HCN* dissociation to CH* + N* on the NiSi(111) surface exposing both Ni and Si
functional: optB88-vdW//rev-vdW-DF2
remark: not checked against measurements
energy change of the surface reaction, each species adsorbed on its own: -0.05 eV

the reaction H2O* + I* → HI* + OH* on Si-terminated Mo3Si(110)
functional: r2SCAN+rVV10//rev-vdW-DF2
remark: not checked against measurements
energy change of the surface reaction, each species adsorbed on its own: 0.77 eV

CH3C(CH)OH* dissociation to CH3C(CH)O* + H* on the CoAl(110) surface exposing both Al and Co
functional: optB88-vdW//rev-vdW-DF2
remark: not checked against measurements
energy change of the surface reaction, each species adsorbed on its own: -0.72 eV

amorphous Ta2O5 surface bearing 4.7 OH groups per nm², reaction [C6H6N]* + Ru(tmm)(CO)3 → [C6H6N]Ru(tmm)(CO)2* + CO (Ru(tmm)(CO)3 = tricarbonyl(trimethylenemethane)ruthenium) at a full inhibitor layer of aniline (bound by aniline + OH* → C6H6N* + H2O; 3.9 per nm²), less one molecule per cell,, 1.27 nm² supercell
functional: ωB97M-V//r2SCAN+rVV10
remark: not checked against measurements; one patch of a glass that a learned potential made; the slab has a lower form
reaction energy to the adsorbed products, relative to the separated reactants: 1.02 eV
energy of the separated products relative to the separated reactants: 1.16 eV

splitting of chemisorbed SiCl2F into adsorbed SiCl2 and a fluorine adatom on Si-terminated TaSi2(10-12)
functional: RPBE//rev-vdW-DF2
remark: not checked against measurements
energy change of the surface reaction, each species adsorbed on its own: 0.17 eV

bare β-Si3N4(0001), reaction SiH3(NiPr2) → SiH3* + NiPr2* (dissociative adsorption), 1.50 nm² supercell
functional: r2SCAN+rVV10
remark: not checked against measurements
reaction energy (from the separated reactants to the product, at the best site found): -3.60 eV

dissociation of adsorbed CH3CH to adsorbed CH3 and CH on Si-terminated HfSi(210) (lattice constants b < c < a)
functional: optB88-vdW//rev-vdW-DF2
remark: not checked against measurements
energy change of the surface reaction, each species adsorbed on its own: 0.55 eV

Rh–CF3C(O)CC(CF3)O bond cleavage in adsorbed Rh(CF3C(O)CC(CF3)O) on Rh(111), with both fragments staying adsorbed
functional: RPBE//rev-vdW-DF2
remark: this method puts whole depositions too far uphill
energy change of the surface reaction, each species adsorbed on its own: 0.00 eV

cyclo[CCHCH(O)CHCHCH]* + * → cyclo[CCH(O)CHCCHCH]* + H* over W(110)
functional: r2SCAN+rVV10//rev-vdW-DF2
remark: not checked against measurements
energy change of the surface reaction, each species adsorbed on its own: 0.10 eV

amorphous WO3 surface bearing 4.1 OH groups per square nanometer, a model of the native oxide on W metal, reaction O-H* + butanal → O-(butanal·H)*, 1.46 nm² supercell
functional: ωB97M-V//r2SCAN+rVV10
remark: not checked against measurements; one patch of a glass that a learned potential made
reaction energy to the adsorbed products, relative to the separated reactants: -0.69 eV

bare Ru(0001) facet, reaction Co(C5H5)(CO)* → Co(C5H5)* + CO* (further dissociation; following CoCp(CO)2 → Co(C5H5)(CO)* + CO*; the grafted Co is bonded to three Ru of the surface), 1.01 nm² surface cell
functional: r2SCAN+rVV10
remark: not checked against measurements
energy change of the reaction: 0.29 eV

AlN(10-10) surface terminated by one NH2 per top-layer Al and one H per top-layer N, reaction N-H* + N-AlEt2* → (N)2AlEt* + C2H6 (later ligand exchange; following N-H* + AlEt3 → N-AlEt2* + C2H6; the grafted Al is bonded to one N and one NH2 of the surface), 0.93 nm² surface cell
functional: RPBE//r2SCAN+rVV10
remark: not checked against measurements
ΔE to the non-interacting products (reaction energy): -0.23 eV
best-site reaction energy, products separated: -0.74 eV
reaction energy to the adsorbed products, before desorption: 0.05 eV
E_des (product): -0.28 eV